{"formula": "Zr2SnPtS8", "sg": "C2/m, #12", "case": "2D form, layer number N = 1", "xc": "hybrid DFT (HSE06)", "calculated lowest direct bandgap [eV]": 1.752}
{"formula": "Mo2C", "sg": "Pbcn", "case": "(010) surface, 12.1 Å film", "xc": "DFT-PBE", "electronic density of states near the Fermi level (within about 0.2 eV) [states/eV per atom]": 0.660}
{"formula": "Mg3ZnO4", "sg": "Pmmm", "xc": "PBEsol+D3(BJ)", "remark": "doubtful: it includes the strain energy of another functional's geometry", "ΔH_f [eV per atom]": -2.5}
{"formula": "InAl5N6", "sg": "Cm", "xc": "HSE06@PBE", "calculated band gap [eV]": 3.8}
{"formula": "Sc2O3", "sg": "R3m", "case": "(11-20) surface, 6.8 Å film", "xc": "DFT-PBEsol", "ionization energy [eV]": 5.3}
{"formula": "Sc4InN5", "sg": "R-3m, #166", "xc": "PET-MAD-S 1.6 (machine-learned potential)", "Voigt–Reuss–Hill shear modulus [GPa]": 143.6, "Young's modulus (Voigt–Reuss–Hill average) [GPa]": 346.5, "C11 [GPa]": 408.1, "C12 [GPa]": 97.38, "C13 [GPa]": 87.56, "C33 [GPa]": 407.9}
{"formula": "rhombohedral MoS2", "case": "2D form, 2-layer-thick film", "xc": "HSE06@PBE", "calculated band gap [eV]": 1.8}
{"formula": "GeSi2N4", "sg": "I-42d, #122", "case": "neutral V_Si center, calculated in a cell of 28 atoms", "xc": "hybrid DFT (HSE06)", "calculated largest spacing between adjacent energy levels near the Fermi level [eV]": 2.097, "calculated energy gap between occupied and unoccupied states [eV]": 1.510, "cell spin magnetic moment [Bohr magnetons]": 4, "maximum atom-resolved spin moment [Bohr magnetons]": 0.524}